Simulation summary

[r2SCAN meta-GGA] amorphous In-Ga-Zn-O (In:Ga:Zn = 2:3:1), O atom (bonded to 1 In, 1 Ga and 1 Zn; 3.12 Å from the defect) at an O vacancy (charge +2; the missing O was bonded to 1 In, 1 Ga and 1 Zn; nearest metals Zn at 2.3 Å, In at 2.4 Å, Ga at 2.6 Å, In at 3.0 Å and In at 3.2 Å) (remark: not checked against measurements; a learned potential made the glass; includes a lasting rearrangement of the glass; without the cell's charged background, about 0.2 eV higher per unit of positive charge; with the core hole its sign may differ): initial-state O 1s binding-energy shift (relative to its element's mean in the defect-free film) = -0.34 eV, initial-state O 1s binding-energy shift (relative to the same atom without the defect) = 0.11 eV